| Crystal | Symmetry | Case | expt. | Theory | Remark | Result |
|---|---|---|---|---|---|---|
| ordered Hg0.25Zn0.75S | P-43m | Cd-for-Hg substitution (Cd_Hg), 1/4 substitution | - | r2SCAN | - | lattice constant a 5.518 Å; average bond length at the dopant site (4 nearest neighbors) 2.506 Å; volume change per atom -0.122 % |
| rutile SnO2 | P42/mnm | As-for-O substitution (As_O), x_As = 3.12% | SnO2 (P42/mnm): band gap 3.7 eV (n-type) | DD-r2SCANH | - | calculated widest band gap in the vicinity of the Fermi level 2.194 eV; calculated HOMO-LUMO gap 2.194 eV; total magnetization of the cell 1 Bohr magnetons; largest single-site spin moment (m_max) 0.496 Bohr magnetons |
| MgCdZnTe3 (010) | Imm2 | 8.9-Å-thick slab | - | r2SCAN+rVV10 | - | calculated E_g^dir 2.270 eV |
| Hf10VSnSb4 | C2 | Zr-for-Hf substitution (Zr_Hf) (6-fold site), 1/20 substitution | - | SCAN+rVV10 | - | density of states N(E) averaged over approximately E_F ± 0.4 eV 0.760 states/eV per atom |
| Ba2Ag5BiS6 | C2/m | P-for-S substitution (P_S) (next to 1 Ag, 3 Ba and 2 Bi), 1/18 substitution | - | r2SCAN+SOC | doubtful: it includes the strain energy of another functional's geometry | substitution energy E_sub 2.1 eV |
| Mg2La3In (110) | P4/mmm | 8.3-Å-thick slab | - | MACE-MPA-0 (machine-learned potential) | - | surface formation energy 0.7 J/m2 |
| BaTiBi3 (10-10) | P63/mmc | 6.5-Å-thick slab | - | PBEsol | - | work function φ 3.8 eV |
| KBiSSe | R3m | neutral Se interstitial, 28-atom cell, from the pure elements | - | HSE06 | - | formation energy E_f 1.4 eV |
| Fe3Co2Ni | P4mm | - | - | MEAM (force field) | - | elastic stiffness constant C44 90.57 GPa; ν_VRH 0.345; v_L (polycrystal) 5.851 km s⁻¹; v_t (polycrystal) 2.847 km s⁻¹; θ_D from the mean sound velocity 422.6 K |
| Ti2MoCu (110) | Fm-3m | 6.5-Å-thick slab | - | rev-vdW-DF2 | - | density of states N(E) averaged over approximately E_F ± 0.2 eV 1.060 states/eV per atom |
| Ti2AlC MAX phase | P63/mmc | Si-for-C substitution (Si_C), 1/8 substitution | - | r2SCAN+SOC | - | density of states N(E) averaged over approximately E_F ± 0.4 eV 0.402 states/eV per atom |
| AgCuHgSnTe4 | I-4 | neutral Sn vacancy defect (Vac_Sn), supercell size: 32 atoms | - | HSEsol | doubtful | total magnetization of the cell 2 Bohr magnetons |